Calculated properties

SCAN+rVV10 predicts that the lanthanum palladium antimonide LaPdSb (F-43m) has an electron effective mass m* of 0.42 m₀.
GGA-PBEsol gives ScInS2 (P63/mmc) (-4.5% biaxial strain in the (0001) plane) an atomic volume of 19.9 A^3/atom.
mBJ predicts that the magnesium beryllium oxide MgBe3O4 (Cm) (remark: doubtful) has a reciprocal of the direction-averaged inverse hole effective mass of 2.086 m₀.
PET-MAD-S 1.6 (machine-learned potential) predicts that LaPbSbO6 (P312) (-1% biaxial strain in the (11-20) plane) has an atomic volume of 14.8 A^3/atom.
r²SCAN gives CsCN (Pmmn) (remark: without LO-TO splitting) a highest optical phonon frequency at Γ of 2133 1/cm.
GGA-PBEsol gives ordered Cs1.5K0.5AuP (Pm) a S-wave velocity of the polycrystalline material of 1.103 km s⁻¹ and a Debye temperature from elastic constants of 116.1 K.
GGA-PBEsol gives intermetallic Zr2AgAl2 (P4/mbm) a frequency of the lowest Γ-point optical mode (negative values denote imaginary frequencies) of 73.06 1/cm, a ρ_ab (phonon-limited, 300 K) of 65.52 micro-ohm cm, a c-axis electron-phonon resistivity at 300 K of 32.79 micro-ohm cm, an electron-phonon mass enhancement parameter λ of 0.279 and a mean free path of electrons at 300 K of 6.493 nm.
r²SCAN predicts that intermetallic Mg2Pd2Al (Immm) has a frequency of the lowest Γ-point optical mode (negative values denote imaginary frequencies) of 82.17 1/cm.
GGA-PBEsol predicts that intermetallic MgIr3 (Imm2) (biaxially strained by -0.75% in the (001) plane) has a density of states within about 0.2 eV of the Fermi energy of 0.462 states/eV per atom, a mean Fermi velocity ⟨v_F⟩ of 5.596 10⁵ m/s, a strain energy of 2.592 meV atom⁻¹ and a ⟨σ_∥⟩ (tension positive) of -4.019 GPa.
GGA-PBEsol gives intermetallic La2AgZn3 (Cm) (remark: without LO-TO splitting) a highest optical phonon frequency at Γ of 173 1/cm.
DD-RSH-CAM gives POFCl2 (P2_1/c) (under an applied pressure of 6 GPa) a calculated E_gap of 9.51 eV.
DSH+SOC gives Pb2GeO4 (P1) (with the lattice vectors of SnPb2O4) a calculated direct band gap of 3.105 eV.
PET-OMAD-S+D3(BJ) (machine-learned potential) predicts that ordered MgSn0.5Ge0.5N2 (Pc) has a S-wave velocity of the polycrystalline material of 3.786 km s⁻¹ and a Debye temperature from elastic constants of 540.9 K.
PET-OMAD-S (machine-learned potential) predicts that La2ZnSi (Amm2) has an atomic volume of 25.5 A^3/atom.
CHGNet 0.3.0 (machine-learned potential) gives Sr2MnO3 (C2/m) (remark: doubtful: it relaxed to a cell whose proportions differ from the given one's by over 8%) a highest phonon frequency at q = 0 for the cell used in the calculation of 584.2 1/cm.
r²SCAN+SOC predicts that intermetallic YZrZn2 (P4/mmm) has a density of states within about 0.2 eV of the Fermi energy of 0.723 states/eV per atom and a mean Fermi velocity ⟨v_F⟩ of 2.678 10⁵ m/s.